PBEsol on HSE06 geometries gives B on C's site next to Ge on Si's site in 4H-SiC (P63mc) (4H polytype, charge +1, spin 1, on the hexagonal site of Si and the quasi-cubic site of C, about C1 symmetry, nucleus: C with 4 Si at 1.89 to 1.90 Å, 3.04 Å from the atom with the most spin) (remark: the ground state is unsure) an isotropic ¹³C hyperfine coupling a of 4.83 MHz, an axial ¹³C hyperfine coupling b (A∥ = a + 2b) of 4.54 MHz and a net spin on the atom (in its Voronoi cell) of 0.100 electrons.

DD-PBE0 on HSE06 geometries gives the Cᵢ-As_C complex in diamond (C) (charge +2, spin 1/2, about Cs symmetry, nucleus: C with 3 C at 1.52 to 1.53 Å and 1 As at 1.81 Å, 4.11 Å from the atom with the most spin) an isotropic ¹³C hyperfine coupling a of 20.2 MHz, an axial ¹³C hyperfine coupling b (A∥ = a + 2b) of 4.80 MHz and a net spin on the atom (in its Voronoi cell) of 0.037 electrons.